Calculated properties

Q: What does DD-PBE0 on HSE06 geometries give for molybdenum substituting for titanium (Mo_Ti) in antiferrodistortive O₃SrTi (charge -1, spin 3/2, about C4h symmetry, nucleus: Mo with 6 O at 2.02 Å, part of the defect and with the most spin) (remark: transition-metal guests' couplings missed their lab check; some of the distortion may be the host's own; the orbital term is left out, and may be large)?
A: The ⁹⁵Mo Fermi-contact hyperfine constant is 67.7 MHz and the anisotropic ⁹⁵Mo hyperfine constant b (A∥ = a + 2b) is 0.08 MHz.